DFT results

With DFT-HSE06, we obtain for Co on C's site in C (Fd-3m) a shortest Co–C bond length, q = -2 of 1.77 Å and a displacement of Co from the lattice site in charge state -2 of 0.00 Å. Calculations on a cobalt-on-silicon substitution (CoSi) in 3C-silicon carbide (F4̄3m) with DD-RSH-CAM yield a shortest Co–C bond length, q = -2 of 2.05 Å and a displacement of Co from the lattice site in charge state -2 of 0.00 Å.